Relaxed structures from a DFT study of cyclo[CH2CHCHCH2CHCHCHCH] adsorbed on Rh(100)

They can include metastable forms and reference structures, such as a clean host or a free molecule. Learned potentials proposed many of the starting structures, and made any amorphous part.

A slab (C8H10Rh80), relaxed in rev-vdW-DF2 with the first 48 atoms held:
98
Lattice="10.7803 0 0 0 10.7803 0 0 0 25" pbc="T T F"
Rh 0 0 6
Rh 2.695 0 6
Rh 5.39 0 6
Rh 8.085 0 6
Rh 0 2.695 6
Rh 2.695 2.695 6
Rh 5.39 2.695 6
Rh 8.085 2.695 6
Rh 0 5.39 6
Rh 2.695 5.39 6
Rh 5.39 5.39 6
Rh 8.085 5.39 6
Rh 0 8.085 6
Rh 2.695 8.085 6
Rh 5.39 8.085 6
Rh 8.085 8.085 6
Rh 1.347 1.347 7.906
Rh 4.043 1.347 7.906
Rh 6.738 1.347 7.906
Rh 9.433 1.347 7.906
Rh 1.347 4.043 7.906
Rh 4.043 4.043 7.906
Rh 6.738 4.043 7.906
Rh 9.433 4.043 7.906
Rh 1.347 6.738 7.906
Rh 4.043 6.738 7.906
Rh 6.738 6.738 7.906
Rh 9.433 6.738 7.906
Rh 1.347 9.433 7.906
Rh 4.043 9.433 7.906
Rh 6.738 9.433 7.906
Rh 9.433 9.433 7.906
Rh 0 0 9.811
Rh 2.695 0 9.811
Rh 5.39 0 9.811
Rh 8.085 0 9.811
Rh 0 2.695 9.811
Rh 2.695 2.695 9.811
Rh 5.39 2.695 9.811
Rh 8.085 2.695 9.811
Rh 0 5.39 9.811
Rh 2.695 5.39 9.811
Rh 5.39 5.39 9.811
Rh 8.085 5.39 9.811
Rh 0 8.085 9.811
Rh 2.695 8.085 9.811
Rh 5.39 8.085 9.811
Rh 8.085 8.085 9.811
Rh 1.345 1.344 11.73
Rh 6.735 1.35 11.719
Rh 9.433 1.34 11.728
Rh 4.044 1.357 11.724
Rh 6.728 4.041 11.724
Rh 9.433 4.035 11.732
Rh 1.351 4.053 11.748
Rh 4.032 6.734 11.748
Rh 6.741 6.74 11.731
Rh 9.426 6.727 11.736
Rh 1.357 9.438 11.736
Rh 4.05 9.432 11.732
Rh 6.745 9.432 11.728
Rh 9.439 9.426 11.741
Rh 4.025 4.06 11.75
Rh 1.33 6.754 11.752
Rh 2.716 0.016 13.545
Rh 5.394 0.005 13.55
Rh 8.074 0.011 13.546
Rh 8.079 2.691 13.55
Rh 10.773 2.682 13.544
Rh 8.068 5.369 13.544
Rh 5.402 8.092 13.545
Rh 0.005 0.018 13.567
Rh 2.694 2.679 13.55
Rh 5.388 2.697 13.556
Rh 5.405 5.391 13.55
Rh 10.753 5.382 13.606
Rh 2.7 8.107 13.604
Rh 8.066 8.08 13.567
Rh 2.686 5.398 13.665
Rh 0.019 8.066 13.672
C 9.928 7.923 15.633
C 0.166 8.923 15.635
C 1.602 5.429 15.703
C 0.143 5.485 15.698
C 2.624 6.43 15.7
C 2.591 7.891 15.693
H 8.889 8.317 15.662
H 10.571 9.969 15.668
H 1.983 4.433 15.966
H 10.526 4.503 16
H 3.61 6.035 15.978
H 3.578 8.273 15.997
C 10.068 6.583 16.326
C 1.504 8.756 16.33
H 9.054 6.162 16.416
H 1.938 9.763 16.433
H 10.426 6.756 17.365
H 1.323 8.387 17.363

A slab (C8H10Rh80), relaxed in rev-vdW-DF2 with the first 48 atoms held:
98
Lattice="10.7803 0 0 0 10.7803 0 0 0 25" pbc="T T F"
Rh 0 0 6
Rh 2.695 0 6
Rh 5.39 0 6
Rh 8.085 0 6
Rh 0 2.695 6
Rh 2.695 2.695 6
Rh 5.39 2.695 6
Rh 8.085 2.695 6
Rh 0 5.39 6
Rh 2.695 5.39 6
Rh 5.39 5.39 6
Rh 8.085 5.39 6
Rh 0 8.085 6
Rh 2.695 8.085 6
Rh 5.39 8.085 6
Rh 8.085 8.085 6
Rh 1.347 1.347 7.906
Rh 4.043 1.347 7.906
Rh 6.738 1.347 7.906
Rh 9.433 1.347 7.906
Rh 1.347 4.043 7.906
Rh 4.043 4.043 7.906
Rh 6.738 4.043 7.906
Rh 9.433 4.043 7.906
Rh 1.347 6.738 7.906
Rh 4.043 6.738 7.906
Rh 6.738 6.738 7.906
Rh 9.433 6.738 7.906
Rh 1.347 9.433 7.906
Rh 4.043 9.433 7.906
Rh 6.738 9.433 7.906
Rh 9.433 9.433 7.906
Rh 0 0 9.811
Rh 2.695 0 9.811
Rh 5.39 0 9.811
Rh 8.085 0 9.811
Rh 0 2.695 9.811
Rh 2.695 2.695 9.811
Rh 5.39 2.695 9.811
Rh 8.085 2.695 9.811
Rh 0 5.39 9.811
Rh 2.695 5.39 9.811
Rh 5.39 5.39 9.811
Rh 8.085 5.39 9.811
Rh 0 8.085 9.811
Rh 2.695 8.085 9.811
Rh 5.39 8.085 9.811
Rh 8.085 8.085 9.811
Rh 1.338 1.346 11.724
Rh 4.044 1.34 11.733
Rh 6.741 1.359 11.749
Rh 1.351 4.045 11.731
Rh 4.037 4.033 11.736
Rh 9.422 4.04 11.749
Rh 1.355 6.737 11.728
Rh 4.049 6.732 11.741
Rh 6.748 6.744 11.736
Rh 9.44 6.737 11.732
Rh 1.345 9.435 11.718
Rh 4.043 9.426 11.728
Rh 6.735 9.43 11.731
Rh 9.434 9.443 11.724
Rh 9.415 1.365 11.751
Rh 6.721 4.06 11.752
Rh 2.678 2.674 13.544
Rh 0.013 5.398 13.545
Rh 0.003 8.091 13.55
Rh 2.684 8.096 13.546
Rh 8.106 8.103 13.544
Rh 5.383 10.768 13.545
Rh 10.778 0.003 13.556
Rh 0.015 2.696 13.551
Rh 5.366 2.689 13.606
Rh 2.677 5.385 13.567
Rh 8.092 5.416 13.606
Rh 5.395 8.104 13.567
Rh 2.689 10.777 13.55
Rh 8.084 10.766 13.551
Rh 8.076 2.704 13.665
Rh 5.409 5.371 13.67
C 4.544 5.231 15.63
C 5.551 6.242 15.629
C 5.564 2.801 15.696
C 7.024 2.761 15.703
C 8.033 3.776 15.702
C 7.985 5.236 15.697
H 3.501 5.615 15.662
H 5.16 7.284 15.659
H 5.178 1.816 16.002
H 7.416 1.772 15.976
H 9.026 3.39 15.969
H 8.968 5.629 16.002
C 4.7 3.893 16.325
C 6.889 6.095 16.325
H 3.69 3.462 16.421
H 7.314 7.107 16.418
H 5.061 4.071 17.362
H 6.713 5.736 17.363

A slab (C8H10Rh80), relaxed in rev-vdW-DF2 with the first 48 atoms held:
98
Lattice="10.7803 0 0 0 10.7803 0 0 0 25" pbc="T T F"
Rh 0 0 6
Rh 2.695 0 6
Rh 5.39 0 6
Rh 8.085 0 6
Rh 0 2.695 6
Rh 2.695 2.695 6
Rh 5.39 2.695 6
Rh 8.085 2.695 6
Rh 0 5.39 6
Rh 2.695 5.39 6
Rh 5.39 5.39 6
Rh 8.085 5.39 6
Rh 0 8.085 6
Rh 2.695 8.085 6
Rh 5.39 8.085 6
Rh 8.085 8.085 6
Rh 1.347 1.347 7.906
Rh 4.043 1.347 7.906
Rh 6.738 1.347 7.906
Rh 9.433 1.347 7.906
Rh 1.347 4.043 7.906
Rh 4.043 4.043 7.906
Rh 6.738 4.043 7.906
Rh 9.433 4.043 7.906
Rh 1.347 6.738 7.906
Rh 4.043 6.738 7.906
Rh 6.738 6.738 7.906
Rh 9.433 6.738 7.906
Rh 1.347 9.433 7.906
Rh 4.043 9.433 7.906
Rh 6.738 9.433 7.906
Rh 9.433 9.433 7.906
Rh 0 0 9.811
Rh 2.695 0 9.811
Rh 5.39 0 9.811
Rh 8.085 0 9.811
Rh 0 2.695 9.811
Rh 2.695 2.695 9.811
Rh 5.39 2.695 9.811
Rh 8.085 2.695 9.811
Rh 0 5.39 9.811
Rh 2.695 5.39 9.811
Rh 5.39 5.39 9.811
Rh 8.085 5.39 9.811
Rh 0 8.085 9.811
Rh 2.695 8.085 9.811
Rh 5.39 8.085 9.811
Rh 8.085 8.085 9.811
Rh 4.031 1.349 11.745
Rh 6.738 1.346 11.726
Rh 9.444 1.349 11.745
Rh 4.04 4.036 11.737
Rh 6.738 4.042 11.725
Rh 9.435 4.036 11.737
Rh 1.347 4.055 11.746
Rh 1.347 6.733 11.729
Rh 4.041 6.735 11.727
Rh 6.738 6.741 11.718
Rh 9.434 6.735 11.727
Rh 1.347 9.436 11.738
Rh 4.042 9.436 11.738
Rh 6.738 9.431 11.725
Rh 9.433 9.436 11.738
Rh 1.347 1.376 11.755
Rh 5.407 2.693 13.543
Rh 8.069 2.693 13.543
Rh 5.402 5.394 13.548
Rh 8.074 5.394 13.548
Rh 2.699 8.082 13.544
Rh 10.776 8.082 13.544
Rh 0.018 0.01 13.604
Rh 2.677 0.01 13.604
Rh 2.722 5.423 13.557
Rh 10.753 5.423 13.557
Rh 5.393 8.086 13.554
Rh 8.082 8.086 13.554
Rh 5.403 10.774 13.553
Rh 8.073 10.774 13.553
Rh 2.739 2.68 13.691
Rh 10.736 2.68 13.691
C 0.618 3.58 15.59
C 2.077 3.58 15.59
C 0.615 0.09 15.652
C 2.08 0.09 15.653
H 0.205 4.604 15.698
H 2.49 4.604 15.698
C 3.043 2.544 15.796
C 10.432 2.544 15.796
H 0.219 9.865 15.885
H 2.476 9.865 15.885
H 4.033 2.958 16.03
H 9.442 2.958 16.029
C 2.873 1.159 16.393
C 10.602 1.159 16.392
H 3.892 0.763 16.525
H 9.583 0.763 16.525
H 0.242 1.268 17.418
H 2.453 1.268 17.418
